crystal; symmetry; functional; remark; highest Γ-point phonon frequency [cm⁻¹]
Nb2H; C2/m; HSE06 hybrid DFT; without LO-TO splitting; 1899
In2BaCl2Br2; C2/m; rVV10; without LO-TO splitting; 172